According to HSE06, Mn on Ga's site next to a vacancy of Ga in wurtzite GaN (space group P63mc) has a binding energy of the complex (energy cost of separating the pair) for Mn_Ga^+ + V_Ga^+ -> (Mn_Ga-V_Ga)^2+ of 0.74 eV, a binding energy of the complex (energy cost of separating the pair) for Mn_Ga^+ + V_Ga^0 -> (Mn_Ga-V_Ga)^+ of 0.94 eV, a binding energy of the complex (energy cost of separating the pair) for Mn_Ga^0 + V_Ga^0 -> (Mn_Ga-V_Ga)^0 of 0.81 eV, a binding energy of the complex (energy cost of separating the pair) for Mn_Ga^0 + V_Ga^- -> (Mn_Ga-V_Ga)^- of 0.81 eV, a binding energy of the complex (energy cost of separating the pair) for Mn_Ga^- + V_Ga^- -> (Mn_Ga-V_Ga)^2- of 0.59 eV and a binding energy of the complex (energy cost of separating the pair) for Mn_Ga^- + V_Ga^2- -> (Mn_Ga-V_Ga)^3- of 0.10 eV.
According to r2SCAN, the (100) surface of Al2Ti7O15 (space group C2/m) (ending in O over O and Al) has a workfunction of 5.16 eV.